Calculated properties

Nb5Si3 (I4/mcm), (110) surface, ending in 2 Nb over Si by r2SCAN meta-GGA => work function 3.96 eV
Hf5Ge3 (P6_3/mcm, No. 193), (10-11) face, half a layer of Hf termination above Ge by r2SCAN meta-GGA => work function 3.70 eV
NbTa3C4 (Cmmm, No. 65), (010) face, Ta2C2 termination above TaNbC2 by r2SCAN meta-GGA => work function 3.63 eV
Li4Si2H (Cmmm, No. 65), (010) face, Li termination above Si by r2SCAN meta-GGA => work function 3.91 eV
Pt2CaSi2 (P4/nmm, No. 129), (001) face, Si termination above 2 Pt by r2SCAN meta-GGA => work function 4.66 eV
cubic Zr2C, (111) face, C termination above 4 Zr by r2SCAN meta-GGA => work function 4.71 eV
L12 Rh3Ti, (111) face, Rh3Ti termination above Rh3Ti by r2SCAN meta-GGA => work function 4.64 eV
Al2CoFe (I4/mmm, No. 139), (001) face, FeCo termination above 2 Al by r2SCAN meta-GGA => work function 4.04 eV
In4CdSb4Se (R3m, No. 160), (0001) face, Sb termination above In, Sb, In, Sb, In and Sb by r²SCAN+rVV10 => work function 5.68 eV
MoRu7 (P-6m2), (10-11) surface, ending in 2 Ru over 2 Ru and MoRu by r2SCAN meta-GGA => work function 4.53 eV
Ni4Y3B4C3 (I4/mmm, No. 139), (101) face, half a layer of Y termination above Ni, B, C and Y by r2SCAN meta-GGA => work function 3.16 eV
PtFe4 (I4/m, No. 87), (100) face, Fe termination above Fe and Pt by r2SCAN meta-GGA => work function 4.24 eV